Simulation summary

C6Cs2FeMgN6 (Fm-3m, No. 225), neutral nitrogen vacancy, 32-atom cell, from the pure elements / PET-OMat-S (machine-learned potential) / formation energy 4.29 eV
Be2Cd5GaSe8 (P1, No. 1), close pair / HSE06 / computed widest gap near the Fermi level 1.426 eV / computed gap between filled and empty levels 1.426 eV